{"formula": "B1 magnesium oxide", "case": "V_Mg, charge +2, spin 2, about D4h symmetry, nucleus: Mg with 6 O at 2.00 to 2.25 Å, 2.25 Å from the atom with the most spin, mean of 4 alike", "xc": "HSE06 hybrid DFT", "remark": "HSE06, which gave the structure, may spread the hole too far; the isotropic part lacks core polarization", "principal ²⁵Mg hyperfine value (smallest in size) [MHz]": 1.05, "principal ²⁵Mg hyperfine value (middle in size) [MHz]": 1.64, "principal ²⁵Mg hyperfine value (largest in size) [MHz]": 1.65}